Computed values

With PW91, we obtain for Cu2Mn2AsBi [P4mm] an electronic density of states near the Fermi level (within about 0.2 eV) of 0.535 states/eV per atom, a spin polarization around the Fermi energy of -34.98 % and a highest spin magnetic moment among all atomic sites of 3.848 Bohr magnetons.

With GGA-PBE, we obtain for K2AuAlI6 [P4/mmm] (at 4 GPa) an electronic density of states near the Fermi level (within about 0.2 eV) of 0.092 states/eV per atom.

With PBE+D3(BJ), we obtain for 3R-NbS2 an electronic density of states near the Fermi level (within about 0.2 eV) of 0.861 states/eV per atom and an average vF of 2.495 10⁵ m/s.

Calculations on monoclinic Ru3Rh2 [C2/m] with GGA-PBE yield an electronic density of states near the Fermi level (within about 0.2 eV) of 1.042 states/eV per atom.

Calculations on NbMoSe2Te2 [P-6m2] (+2% biaxial strain in the (0001) plane, other dimensions held) with optB88-vdW yield an electronic density of states near the Fermi level (within about 0.2 eV) of 0.670 states/eV per atom, an E_strained − E_unstrained of 9.965 meV/atom and an average in-plane stress (tensile positive) of 3.007 GPa.

Calculations on Pt2NBr [P-4m2] (on the lattice of Pt2NI) with GGA-PBEsol (remark: doubtful) yield an electronic density of states near the Fermi level (within about 0.2 eV) of 0.429 states/eV per atom.

With RPBE, we obtain for rock-salt ZrN [Fm-3m] an electronic density of states near the Fermi level (within about 0.2 eV) of 0.342 states/eV per atom and an average vF of 10.04 10⁵ m/s.

With r²SCAN+D3(BJ), we obtain for orthorhombic Na3SbAs2Cl2 [Fmm2] an electronic density of states near the Fermi level (within about 0.2 eV) of 0.324 states/eV per atom.

Calculations on monoclinic RuCo [Pm] with vdW-DF yield an electronic density of states near the Fermi level (within about 0.2 eV) of 1.364 states/eV per atom, a spin polarization around the Fermi energy of -9.03 % and a highest spin magnetic moment among all atomic sites of 1.348 Bohr magnetons.

Calculations on tetragonal Zr3Ti3In2C2 [P-4m2] with GGA-PBEsol yield an electronic density of states near the Fermi level (within about 0.2 eV) of 0.663 states/eV per atom.

With LDA, we obtain for monoclinic PtPdS4 [P2/m] an electronic density of states near the Fermi level (within about 0.2 eV) of 0.232 states/eV per atom.

With RPBE, we obtain for CuTiSn [P63mc] (remark: doubtful) an electronic density of states near the Fermi level (within about 0.2 eV) of 0.538 states/eV per atom.